Simulation summary

When the reaction Mo(CO)6 → Mo(CO)5* + CO* at a full inhibitor layer of ethanol (bound by EtOH → C2H5O* + ½ H2; 6.7 per nm²), less one molecule per cell, on bare TiN(100) (1.78 nm² cell, gas at 10 Pa) is calculated with transition-state theory on r2SCAN+rVV10 (remark: not checked against measurements; with estimated vibrations), the Arrhenius activation energy of the reaction from the adsorbed state (250 °C) is 1.13 eV, the log10 of the prefactor of the reaction from the adsorbed state in s⁻¹ (250 °C) is 10.6, the log10 of the rate constant of the reaction from the adsorbed state in s⁻¹ (250 °C) is -0.3 and the log10 of the forward rate per site in s⁻¹, ignoring the reverse reaction (250 °C) is -8.2.

We ran transition-state theory on optB88-vdW//r2SCAN+rVV10 on the reaction [C3H3N2]H* + Hf(NMe2)4 → [C3H3N2]Hf(NMe2)3* + HNMe2 (Hf(NMe2)4 = tetrakis(dimethylamido)hafnium) at a full inhibitor layer of imidazole (bound by imidazole + OH* → C3H3N2* + H2O; 3.3 per nm²), less one molecule per cell, on amorphous HfO2 with 6.7 OH/nm² (1.19 nm² periodic slab, gas held at 10 Pa) (remark: not checked against measurements; an unconfirmed saddle; one patch of a glass that a learned potential made; other bonds change too; with estimated vibrations) and found that its Arrhenius activation energy of the reaction from the adsorbed state (250 °C) is 0.08 eV, its log10 of the rate constant of the reaction from the adsorbed state in s⁻¹ (250 °C) is 10.0, its log10 of the reverse rate constant in s⁻¹ (250 °C) is 8.6 and its log10 of the reaction probability per collision (250 °C) is 0.0.

When the reaction Ru(EtCp)2 → C14H17Ru* + H* (by C-H scission; Ru(EtCp)2 = bis(ethylcyclopentadienyl)ruthenium) at a full inhibitor layer of octylphosphonic acid (bound by OctPO3H2 → PC8H18O3* + ½ H2; 5.4 per nm²) on clean Cu(111) (1.48 nm² periodic slab, gas held at 10 Pa) is calculated with transition-state theory on r2SCAN+rVV10 (remark: not checked against measurements; a surface atom is drawn up, over an unknown barrier; from a constrained structure, not a true saddle; the inhibitors move aside, over an unknown barrier; with estimated vibrations), the Arrhenius activation energy of the reaction from the adsorbed state (250 °C) is 6.66 eV, the log10 of the prefactor of the reaction from the adsorbed state in s⁻¹ (250 °C) is 13.9, the log10 of the rate constant of the reaction from the adsorbed state in s⁻¹ (250 °C) is -50.3 and the log10 of the reaction probability per collision (250 °C) is -64.9.

When the reaction MoCl5 → MoCl4* + Cl* at a full inhibitor layer of aniline (bound by aniline → aniline*; 1.3 per nm²), less one molecule per cell, on clean Ir(111) (1.59 nm² periodic slab, gas held at 10 Pa) is calculated with transition-state theory on optB88-vdW//r2SCAN+rVV10 (remark: not checked against measurements; with estimated vibrations), the Arrhenius activation energy of the reaction from the adsorbed state (400 °C) is 0.38 eV, the log10 of the rate constant of the reaction from the adsorbed state in s⁻¹ (400 °C) is 10.3, the log10 of the reverse rate constant in s⁻¹ (400 °C) is 9.8 and the log10 of the forward rate per site in s⁻¹, ignoring the reverse reaction (400 °C) is 4.1.

We ran transition-state theory on optB88-vdW//r2SCAN+rVV10 on the reaction [C2H3O2]* + Ru(acac)2(CO)2 → [C2H3O2]Ru(acac)2(CO)* + CO (Ru(acac)2(CO)2 = bis(acetylacetonato)dicarbonylruthenium) at a full inhibitor layer of acetic acid (bound by AcOH → C2H3O2* + ½ H2; 7.6 per nm²) on clean Ru(0001) (1.57 nm² periodic slab, gas held at 10 Pa) (remark: not checked against measurements; a higher saddle may lie on the way; from a constrained structure, not a true saddle; with estimated vibrations) and found that its Arrhenius activation energy of the reaction from the adsorbed state (250 °C) is 2.52 eV, its log10 of the rate constant of the reaction from the adsorbed state in s⁻¹ (250 °C) is -12.9, its log10 of the reverse rate constant in s⁻¹ (250 °C) is 1.3 and its log10 of the reaction probability per collision (250 °C) is -25.9.

We ran transition-state theory on r2SCAN+rVV10 on the reaction Ru(EtCp)2 → C14H17Ru* + H* (by C-H scission; Ru(EtCp)2 = bis(ethylcyclopentadienyl)ruthenium) at a full inhibitor layer of aniline (bound by aniline → C6H6N* + ½ H2; 2.7 per nm²), less one molecule per cell, on bare W(110) (1.48 nm² cell, gas at 10 Pa) (remark: not checked against measurements; a higher saddle may lie on the way; a spectator ligand has slipped on or left its metal; an unconfirmed saddle; with estimated vibrations) and found that its Arrhenius activation energy of the reaction from the adsorbed state (250 °C) is 0.47 eV, its log10 of the prefactor of the reaction from the adsorbed state in s⁻¹ (250 °C) is 12.6, its log10 of the rate constant of the reaction from the adsorbed state in s⁻¹ (250 °C) is 8.1, its log10 of the reverse rate constant in s⁻¹ (250 °C) is 4.3 and its log10 of the reaction probability per collision (250 °C) is -0.6.

When the reaction [C4H9S]* + MoCl5 → Cl* + [C4H9S]MoCl4 at a full inhibitor layer of butanethiol (bound by BuSH + OH* → C4H9S* + H2O; 5.8 per nm²) on hydroxylated (0001) surface of hexagonal La2O3 with 10.0 OH groups per nm² (1.20 nm² periodic slab, gas held at 10 Pa) is calculated with transition-state theory on optB88-vdW//r2SCAN+rVV10 (remark: not checked against measurements; a higher saddle may lie on the way; an unconfirmed saddle; the slab has a lower form; the surface has many forms, and lower ones may exist; with estimated vibrations), the Arrhenius activation energy of the reaction from the adsorbed state (400 °C) is 3.33 eV, the log10 of the rate constant of the reaction from the adsorbed state in s⁻¹ (400 °C) is -13.5 and the log10 of the reaction probability per collision (400 °C) is -26.2.

When the reaction [C6H5O3P]H* + MoO2Cl2 → [C6H5O3P]MoO2Cl* + HCl at a full inhibitor layer of phenylphosphonic acid (bound by PhPO3H2 + OH* → PC6H6O3* + H2O; 3.4 per nm²), less one molecule per cell, on amorphous SiO2 with 4.1 OH per nm² (1.45 nm² cell, gas at 10 Pa) is calculated with transition-state theory on HSE06-D3(BJ)//r2SCAN+rVV10 (remark: not checked against measurements; one patch of a glass that a learned potential made; the slab has a lower form; with estimated vibrations), the Arrhenius activation energy of the reaction from the adsorbed state (400 °C) is 1.14 eV, the log10 of the rate constant of the reaction from the adsorbed state in s⁻¹ (400 °C) is 4.7 and the log10 of the reaction probability per collision (400 °C) is -2.0.

When the reaction MoF6 → MoF5* + F* (with one of the surface's O pulled off it and onto the Mo) on amorphous InGaZnO4 with 6.9 OH/nm² (1.16 nm² periodic slab, gas held at 10 Pa) is calculated with transition-state theory on r2SCAN+rVV10 (remark: this method missed its lab check on sticking probabilities; a lower, reacted state exists; an approximate top, which may be no true saddle; includes a rearrangement of the surface; one patch of a glass that a learned potential made; other bonds change too; the saddle covers only part of the step; the saddle may be that of another motion; the slab has a lower form; with estimated vibrations), the Arrhenius activation energy of the reaction from the adsorbed state (250 °C) is 0.16 eV, the log10 of the prefactor of the reaction from the adsorbed state in s⁻¹ (250 °C) is 13.4, the log10 of the rate constant of the reaction from the adsorbed state in s⁻¹ (250 °C) is 11.8 and the log10 of the forward rate per site in s⁻¹, ignoring the reverse reaction (250 °C) is 4.2.

We ran transition-state theory on rev-vdW-DF2//r2SCAN+rVV10 on the reaction [C8H17O3P]H* + MoO2Cl2 → [C8H17O3P]MoO2Cl* + HCl at a full inhibitor layer of octylphosphonic acid (bound by OctPO3H2 → OctPO3H2*; 4.5 per nm²) on amorphous Al2O3 with 7.2 OH/nm² (1.11 nm² periodic slab, gas held at 10 Pa) (remark: not checked against measurements; from a constrained structure, not a true saddle; one patch of a glass that a learned potential made; the constraint may raise the top; the products lie above the transition state; the reference layer relaxed to a lower form; the slab has a lower form; with estimated vibrations) and found that its Arrhenius activation energy of the reaction from the adsorbed state (400 °C) is 1.56 eV, its log10 of the rate constant of the reaction from the adsorbed state in s⁻¹ (400 °C) is 0.7 and its log10 of the reaction probability per collision (400 °C) is -14.3.

We ran transition-state theory on r2SCAN+rVV10 on the reaction O-H* + HfCl4 → O-HfCl3* + HCl at a full inhibitor layer of butanethiol (bound by BuSH + OH* → C4H9S* + H2O; 5.5 per nm²), less one molecule per cell, on wurtzite-phase ZnO(0001) hydroxylated to a coverage of 5.6 bridge-bonded OH per nm² (1.44 nm² periodic slab, gas held at 10 Pa) (remark: not checked against measurements; from a constrained structure, not a true saddle; the polar slab has an unscreened field; the top may be a constrained point on the way into the layer; with estimated vibrations) and found that its Arrhenius activation energy of the reaction from the adsorbed state (250 °C) is 0.70 eV, its log10 of the prefactor of the reaction from the adsorbed state in s⁻¹ (250 °C) is 13.1, its log10 of the rate constant of the reaction from the adsorbed state in s⁻¹ (250 °C) is 6.4 and its log10 of the reaction probability per collision (250 °C) is -3.7.